First-principles data

At the r²SCAN+rVV10 level, H2 on non-crystalline Al2O3 with 7.2 F per nm² (intact molecule, surface coverage 0.90 nm^-2) (remark: one small patch, and a learned potential made the glass; the surface is metastable, as it has a lower form) shows a min. nonbonded d(H···Al), H in adsorbate, Al in surface of 2.26 Å and a largest Δd(H-H) on adsorption of 0.010 Å.